Calculations on ferroelectric t-PbTiO3(001) (P4mm) between (001)-oriented silver plates with no voltage across them (17 cation planes thick, ending in PbO, fcc Ag strained to fit the film, abrupt single-domain model, at the interface that the polarization points toward) with r2SCAN+rVV10 (remark: not checked against measurements; the electrode is strained by up to 5.0%) yield an areal density of contacts from the film's Pb to the electrode's Ag of 6.6 per nm², a shortest length of contacts from the film's Pb to the electrode's Ag of 2.84 Å and a mean length of contacts from the film's Pb to the electrode's Ag of 2.84 Å.